Computed values

Crystal	Symmetry	Method	Result
AlPt5Ti	No. 123	r²SCAN	ΔHf -0.90 eV atom⁻¹
Al6C6Ca2Sr	No. 62	r²SCAN	compression modulus 132 GPa
Co2Hf3Si3	No. 63	r²SCAN	compression modulus 178 GPa
La2O9Rb2Ta2	No. 123	r²SCAN	electron self-trapping energy 0.50 eV; self-trapped electron level depth 1.70 eV; Ta-site electron polaron level below the conduction band edge 1.70 eV